Formula & Symmetry & Case & Functional & Remark & Result \\
\hline
Th4Ge3Bi & Pmmm & (001) slab & r2SCAN meta-GGA & on the ThGe side of (001), with the saddle 0.10 eV below the gas & dissociative adsorption barrier of gas-phase NH3 (r2SCAN) 0.00 eV \\
Hf5TiC6 & P-3m1 & (01-14) slab & r2SCAN meta-GGA & on (01−14), with the saddle 0.04 eV below the gas & dissociative adsorption barrier of gas-phase NH3 (r2SCAN) 0.00 eV \\
D022 HfGa3 & - & (112) slab & r2SCAN meta-GGA & on (112), N next to Hf, H to Ga and Hf & dissociative adsorption barrier of gas-phase NH3 (r2SCAN) 0.13 eV; dissociation barrier of adsorbed NH3 (r2SCAN) 1.17 eV; E_TS for NH3 dissociation in r2SCAN 0.13 eV \\
Sr2Ca4PbSiO2 & I4/mmm & (100) slab & r2SCAN meta-GGA & on (100), with the saddle 0.45 eV below the gas & dissociative adsorption barrier of gas-phase NH3 (r2SCAN) 0.00 eV \\
Sr3Yb2As3 & P6_3/mcm & (10-10) slab & r2SCAN meta-GGA & on the Sr side of (10−10), with the saddle 0.26 eV below the gas & dissociative adsorption barrier of gas-phase NH3 (r2SCAN) 0.00 eV \\
Fe3Al3Si2 & P-1 & (10-1) surface & r2SCAN meta-GGA & on (10−1), with the saddle 0.37 eV below the gas & dissociative adsorption barrier of gas-phase NH3 (r2SCAN) 0.00 eV \\
SrY9Ga2S8 & P2/m & (010) slab & r2SCAN meta-GGA & on the Sr2Y3GaS4 side of (010), with the saddle 0.10 eV below the gas & dissociative adsorption barrier of gas-phase NH3 (r2SCAN) 0.00 eV \\
Th4Si3Bi & R-3m & (01-18) surface & r2SCAN meta-GGA & on (01−18), with the saddle 0.13 eV below the gas & dissociative adsorption barrier of gas-phase NH3 (r2SCAN) 0.00 eV \\
Ba2CBi & Cc & (010) slab & r2SCAN meta-GGA & on (010), N next to Ba, H to Ba and C & dissociative adsorption barrier of gas-phase NH3 (r2SCAN) 0.12 eV; dissociation barrier of adsorbed NH3 (r2SCAN) 0.87 eV; E_TS for NH3 dissociation in r2SCAN 0.12 eV \\
YNi4Ge & Cmmm & (010) slab & r2SCAN meta-GGA & on the Ni side of (010), with the saddle 0.08 eV below the gas & dissociative adsorption barrier of gas-phase NH3 (r2SCAN) 0.00 eV \\
Th3UC4 & Cmmm & (201) surface & r2SCAN meta-GGA & on (201), with the saddle 0.26 eV below the gas & dissociative adsorption barrier of gas-phase NH3 (r2SCAN) 0.00 eV \\
Sc3SiS2 & Immm & (001) surface & r2SCAN meta-GGA & on (001), N next to Sc, H to Sc and Si & dissociative adsorption barrier of gas-phase NH3 (r2SCAN) 0.21 eV; dissociation barrier of adsorbed NH3 (r2SCAN) 1.16 eV; E_TS for NH3 dissociation in r2SCAN 0.21 eV; r2SCAN dissociative adsorption energy of NH3 (adjacent fragments) -0.17 eV \\